Calculated properties

Crystal	Symmetry	System	Theory	Remark	Result
Hg5S2Se2Te	I-4m2	-	DFT (PBEsol)	without LO-TO splitting	highest-frequency Γ mode without LO–TO splitting 243 cm^-1
monoclinic Mo₂SSe₄TeW	Cm	-	r²SCAN+rVV10	-	mh* (harmonic average over directions) 0.943 m_e; E_mix (ref. WMo₂SSe₅ and WMo₂STe₅, both Cm) 7.825 meV atom⁻¹
trigonal Ge₂LaNi₂Ti	P3̄m1	-	SevenNet-l3i5 (machine-learned potential)	-	volume per atom 17 Å³ per atom
orthorhombic Cu₂MgS₄Si	Pmn2₁	In replacing Si (In_Si), substituted fraction x = 1/4	PBEsol+D3(BJ)	doubtful: it includes the strain energy of another functional's geometry	substitution energy E_sub 1.3 eV
orthorhombic Sc₂Te₃	Immm	(010) surface plane, film thickness 11.5 Å	vdW-DF-cx	-	E_vac − E_CBM 4.4 eV
rhombohedral BaP₂Zr	R3̄m	(112̄0) surface plane, film thickness 5.9 Å	r²SCAN+SOC	-	calculated band gap Eg 0.0 eV
monoclinic NiPt₇Si₈	Pm	Au replacing Pt (Au_Pt) (site 7 of 7), substituted fraction x = 1/14	HSE06 hybrid DFT	-	density of states within about 0.4 eV of the Fermi energy 0.216 states/eV per atom
tetra-auricupride (AuCu)	-	-	r²SCAN+SOC	-	calculated band gap Eg 0.0 eV
rhombohedral AuMg₄Zn₃	R3̄m	-	DFT-LDA	-	density of states within about 0.4 eV of the Fermi energy 0.298 states/eV per atom
trigonal Br₆Li₂Pd	P3̄1m	neutral antisite Li on the Br sublattice (Li_Br), 27-atom simulation cell	r²SCAN+D3(BJ)	-	calculated largest energy gap near the Fermi level 0.759 eV; calculated HOMO-LUMO gap 0.404 eV
rhombohedral IrKSe₂	R3̄m	-	DFT-LDA	-	electron effective mass 0.29 m_e
orthorhombic PtTa	Cmcm	-	PET-MAD-S 1.6 (machine-learned potential)	-	volume per atom 16 Å³ per atom
orthorhombic Ca₂InNi₄Sb₃	C222	Sr replacing Ca (Sr_Ca), substituted fraction x = 1/6	r²SCAN+SOC	-	density of states within about 0.4 eV of the Fermi energy 0.534 states/eV per atom
Ti3Cu2AgS8	R-3m	-	HISS+SOC	-	volume per atom 18 Å³ per atom
monoclinic Ag₅Sn	C2/m	(100) surface plane, film thickness 9.5 Å	r2SCAN meta-GGA	doubtful	density of states within about 0.2 eV of the Fermi energy 0.339 states/eV per atom
monoclinic Mo₂Se₇TeTi₂	Pm	-	r²SCAN+rVV10	-	ρ 6.137 g/cm3; average nearest-neighbor distance ⟨dNN⟩ 2.552 Å; lattice constant a 5.969 Å; b-axis lattice constant 3.450 Å; c-axis lattice parameter 12.72 Å; conventional unit-cell parameter β 90.02 °
Zr3N2	Immm	-	HSE06 hybrid DFT	doubtful: it includes the strain energy of another functional's geometry	enthalpy of formation -1.5 eV atom⁻¹
monoclinic HfK₂Se₄Sn	P2/m	In replacing Sn (In_Sn), substituted fraction x = 1/4	r2SCAN meta-GGA	-	substitution energy E_sub -0.1 eV
monoclinic Ag₃Al₂O₆Sc	C2/m	-	PBEsol+D3(BJ)	doubtful	mh* (harmonic average over directions) 2.489 m_e
orthorhombic BCa₂FN₂	Pnma	Si replacing B (Si_B), substituted fraction x = 1/8	M05-2X	-	calculated largest energy gap near the Fermi level 4.302 eV; calculated HOMO-LUMO gap 4.302 eV; total spin moment per cell 1 μ_B; largest single-site spin moment (m_max) 0.141 μ_B
CaLa2CBi	P4/mmm	B substituting for C, 16.7% B	r2SCAN meta-GGA	-	density of states within about 0.4 eV of the Fermi energy 0.512 states/eV per atom
chalcopyrite As₂CdSi	I4̄2d	Nb replacing Cd (Nb_Cd), substituted fraction x = 1/10	r²SCAN+rVV10	-	total spin moment per cell 1 μ_B; largest single-site spin moment (m_max) 0.576 μ_B
tetragonal Ba₂H₂Te	I4/mmm	-	DFT-LDA	-	volume per atom 25 Å³ per atom
C49-Si₂Ti	-	(110) surface plane, film thickness 10.2 Å	HSE12s	doubtful: it includes the strain energy of another functional's geometry	surface energy σ 2.1 J/m2